First-principles data

TaNb3Se6 [No. 6] by PBEsol => density of states within about 0.2 eV of the Fermi level 0.422 states/eV per atom
CuNiF4 [No. 65], ε = +3% along [100], all other strain components zero by WC => density of states within about 0.2 eV of the Fermi level 0.833 states/eV per atom, spin polarisation near the Fermi level -10.13 %, largest spin moment on one atom 1.632 μB
hcp In [No. 194] by PBE => density of states within about 0.2 eV of the Fermi level 0.475 states/eV per atom, mean Fermi velocity 13.35 10⁵ m/s, shear modulus (Hill average) 2.77 GPa, Young's modulus (Hill average) 8.10 GPa, elastic constant C11 34.52 GPa, elastic constant C12 32.24 GPa [lab value: In (A6, I4/mmm): shear modulus = 3.68 GPa; In (I4/mmm): Young's modulus = 10.8 GPa (annealed)]
HfVMn [No. 74], ε_[001] = +2%, uniaxial by LAK => density of states within about 0.2 eV of the Fermi level 0.489 states/eV per atom
RuCu2Al6 [No. 139], (001) in-plane biaxial strain of +3% by WC => density of states within about 0.2 eV of the Fermi level 0.439 states/eV per atom
HfZrNbN3 [P3m1] by LAK => density of states within about 0.2 eV of the Fermi level 0.346 states/eV per atom
TaAg [Cmmm], on the lattice of WAg by vdW-DF2 => density of states within about 0.2 eV of the Fermi level 0.708 states/eV per atom, mean Fermi velocity 5.728 10⁵ m/s
In2CoNiBi2 [R3m], +2.25% uniaxial strain along [0001] by PBE => density of states within about 0.2 eV of the Fermi level 0.696 states/eV per atom
Au [Im-3m] by vdW-DF-cx => density of states within about 0.2 eV of the Fermi level 0.283 states/eV per atom, mean Fermi velocity 14.04 10⁵ m/s
Sb4S3Te3 [Immm] by PBEsol => density of states within about 0.2 eV of the Fermi level 0.603 states/eV per atom
austenite (Fe) by PBEsol (remark: not the ground state) => density of states within about 0.2 eV of the Fermi level 1.637 states/eV per atom, mean Fermi velocity 3.778 10⁵ m/s, spin polarisation near the Fermi level -8.26 %, largest spin moment on one atom 0.415 μB [lab value: ordered moment = 0.7 μB (γ (fcc), for Fe, approximate, metastable γ-Fe at low temperature)]
In2HfZrSi2 [No. 164], 8 GPa by r²SCAN => density of states within about 0.2 eV of the Fermi level 0.607 states/eV per atom